DFT results

Task: estimate the DFT (PBEsol) result for the (110) face of CsO (cesium peroxide) [Cmce, No. 64] (8.0 Å slab).
Answer: electron affinity (EA) 0.86 eV

Q: What does TM give for a sheet of AgSb2Te4 [R-3m] (1 layer) (remark: doubtful: it includes the strain energy of another functional's geometry)?
A: The ΔE_f is -0.06 eV/atom.

Q: What does PET-OMat-S (machine-learned potential) give for CrMoTa4 [P4/mmm, No. 123]?
A: The atomic volume is 16.7 A^3/atom.

Q: What does r2SCAN+rVV10 give for Co substituting for Ni in Rh7Ni2 [P-31m] (1 in 6)?
A: The energy of substitution is -0.05 eV.

Task: estimate the r2SCAN meta-GGA result for a neutral H interstitial in Hf4SnGe [P4/mcc] (24-atom cell).
Answer: density of states within about 0.4 eV of the Fermi energy 0.382 states/eV per atom

Q: What does HSE06 hybrid DFT give for a 2D sheet of Ge2Si10H3 (outermost H replaced by Cl)?
A: The theoretical E_g (direct) is 1.702 eV.

Q: What does MACE-MPA-0 (machine-learned potential) give for Os2O2Br3Cl [C2, No. 5] (remark: doubtful: it includes the strain energy of another functional's geometry)?
A: The ΔE_f is -0.63 eV/atom.

Q: What does MACE-MPA-0 (machine-learned potential) give for AlRu3Ta2 [P4/mmm, No. 123] (remark: without LO-TO splitting)?
A: The top zone-centre optical mode is 341 1/cm.

Q: What does r2SCAN+rVV10 give for a neutral Ag-on-Rh antisite defect (Ag_Rh) (site 2 of 3) in Sn3AgRh4Sr2 [P-4m2, No. 115] (supercell size: 30 atoms)?
A: The density of states within about 0.4 eV of the Fermi energy is 0.477 states/eV per atom.

Q: What does HSE06 hybrid DFT give for MoNbN2 [Pmma, No. 51]?
A: The density of states within about 0.4 eV of the Fermi energy is 0.358 states/eV per atom.

Task: estimate the r2SCAN meta-GGA result for a neutral Co-site vacancy (V_Co) in Co4RhNb [F-43m, No. 216] (supercell size: 24 atoms).
Answer: average outward breathing displacement of the defect's nearest neighbours -0.098 Å and max. displacement of host atoms 0.111 Å

Task: estimate the DFT (PBEsol) result for the (100) face of UOS (uranium oxysulfide) [P4/nmm, No. 129] (9.4 Å slab) (remark: doubtful).
Answer: work function 4.36 eV

Task: estimate the r2SCAN meta-GGA result for AgP3O8 [C2/m, No. 12] (remark: doubtful).
Answer: orientationally averaged effective hole mass (harmonic average) 6.478 m0

Task: estimate the r2SCAN meta-GGA result for the (110) face of SnAuYCa [F-43m, No. 216] (5.2 Å slab).
Answer: average nearest-neighbor distance ⟨d_NN⟩ 2.958 Å, film thickness (nucleus to nucleus) 3.304 Å and shortest interatomic distance 2.856 Å

Task: estimate the rMS-RPBEl result for Zn2HgMgS4 [R3m, No. 160] (remark: doubtful: it includes the strain energy of another functional's geometry).
Answer: ΔE_f -0.69 eV/atom

Q: What does HSE06 hybrid DFT give for the (010) face of Ni2V4P3 [Amm2, No. 38] (15.7 Å slab) (remark: doubtful: it includes the strain energy of another functional's geometry)?
A: The surface energy σ is 2.15 J m-2.